Computed values

orthorhombic Si$_2$Te (Cmcm) by r2SCAN+rVV10 -> volume per atom 25.9 Å^3/atom
rhombohedral ordered Ga$_{0.5}$Al$_{0.5}$As$_{0.5}$Sb$_{0.5}$ (11$\bar{2}$0) (R3m), 4.2 Å thick by HSE06 hybrid DFT -> ionization potential 5.64 eV
Cd2ZnSe3, (110) film, about 8 Å thick ({21-30} on the underlying hexagonal axes) by DFT (PBEsol) -> unit-cell parameter a 6.845 Å, cell parameter along the b axis 11.13 Å, mean nearest-neighbor separation 2.484 Å, separation of the outermost nuclei along the surface normal 7.481 Å
tetragonal Fe$_6$Co$_2$PtNi (P4mm), manganese dopant on an iron site (next to 4 Fe and 4 Ni), 4.17% Mn doping by r2SCAN meta-GGA -> density of states N(E) averaged over approximately E$_F$ ± 0.4 eV 0.532 states/eV per atom, spin polarization near the Fermi level -51.29 %, net spin magnetization integrated over the cell 89.93 μ_B, maximum local spin moment 3.530 μ_B
Cr3Si-type Ta$_3$Pt by PET-OMAD-S (machine-learned potential) -> ν$_{VRH}$ 0.309, v$_L$ (polycrystal) 4.431 km s⁻¹, transverse sound velocity v$_t$ of the polycrystalline aggregate 2.329 km s⁻¹, θ$_D$ from elastic constants 302.4 K
MgRh4Se8 (F-43m), (001) surface, 5.2 Å film by DFT-LDA -> density of states N(E) averaged over approximately E$_F$ ± 0.2 eV 0.748 states/eV per atom
Ni9Pb2Ge (P-3m1) by r2SCAN meta-GGA -> volume per atom 12.6 Å^3/atom
tetragonal ScHfTi$_2$Sb$_2$ (I4mm) by SevenNet-l3i5 (machine-learned potential) -> bulk modulus B 100 GPa
FeCoAs (P-62m) by PBEsol+DMFT -> maximum long-time d-shell magnetic moment in the paramagnetic phase 1.577 μ_B, largest instantaneous d-shell magnetic moment 2.202 μ_B
orthorhombic WMoIrAg (Pmm2), neutral silver vacancy (next to 4 Ag, 2 Mo and 6 W), supercell size: 32 atoms by HSE06 hybrid DFT -> density of states N(E) averaged over approximately E$_F$ ± 0.4 eV 0.613 states/eV per atom
CaAsP2 (P-1), neutral Ca vacancy, 32-atom cell, from the pure elements by r2SCAN meta-GGA -> formation energy E$_f$ 4.00 eV
rhombohedral MnGa (R$\bar{3}$m), titanium dopant on a manganese site (site 1 of 3), substituted fraction x = 1/13 by DFT (PBEsol) -> density of states N(E) averaged over approximately E$_F$ ± 0.4 eV 0.842 states/eV per atom, spin polarization near the Fermi level 16.08 %, net spin magnetization integrated over the cell 19.24 μ_B, maximum local spin moment 1.914 μ_B
chalcopyrite CuAlS$_2$, platinum dopant on an aluminum site, substituted fraction x = 1/8 by MACE-MPA-0 (machine-learned potential) -> substitution energy E$_{sub}$ 3.01 eV
monoclinic LaRhSi$_2$ (P2$_1$/m) by PET-OMat-S (machine-learned potential) -> ΔH$_f$ -0.94 eV atom⁻¹
Ti2TaMo2 (R-3m), neutral Mo-on-Ta antisite, 35-atom cell, from the pure elements by r2SCAN meta-GGA -> formation energy E$_f$ 0.21 eV
monoclinic SrRuPb$_2$O$_6$ (001) (P2$_1$/c), 8.3 Å thick by r2SCAN meta-GGA (remark: doubtful) -> work function 4.03 eV
orthorhombic Ni$_5$AsTe$_2$ (Fmmm) by r2SCAN+D3(BJ) (remark: doubtful: two programs disagree under rev-vdW-DF2) -> average distance between Te and its 4 nearest neighbours 2.484 Å
Sn3Si4C3 (P1) by r2SCAN+D3(BJ)-ATM -> density of states N(E) averaged over approximately E$_F$ ± 0.4 eV 0.176 states/eV per atom
L12 TiPd3 (Pm-3m), Fe substituting for Ti, 1 in 8 by DFT (PBEsol) (remark: doubtful) -> substitution energy E$_{sub}$ 2.01 eV
monoclinic Ba$_2$In$_2$Bi$_2$P (010) (C2/m), 10.8 Å thick by r2SCAN+D3(BJ) (remark: doubtful) -> density of states N(E) averaged over approximately E$_F$ ± 0.2 eV 0.292 states/eV per atom
monoclinic HfTa$_2$SnSe$_8$ (P2/m) by rVV10 -> ΔH$_f$ -0.76 eV atom⁻¹
tetragonal ordered ScSbSe$_{0.75}$S$_{0.25}$ (I4mm) by r2SCAN meta-GGA -> theoretical band gap 0.00 eV
orthorhombic ordered AlP$_{0.4}$As$_{0.2}$Sb$_{0.4}$ (100) (Imm2), 4.1 Å thick by PBEsol+D3 -> electron affinity χ 3.56 eV
monoclinic Hf$_2$ZrVSe$_8$ (P2/m), neutral hafnium vacancy (site 1 of 2), 24-atom host supercell, chemical potentials taken from the elemental phases by r2SCAN+D3(BJ) (remark: doubtful) -> formation energy E$_f$ 7.02 eV